Calculated properties

At the r²SCAN+rVV10 level, Mg adatom on free-standing 1T-phase PtSe2 monolayer with a single Pt monovacancy (deposited from above, final relaxed position) (remark: the spin state depends on the k-mesh) shows a Hirshfeld spin population of Mg, N↑ − N↓ of 0.00 Bohr magnetons and a net magnetic moment (spin) of 0.0 Bohr magnetons.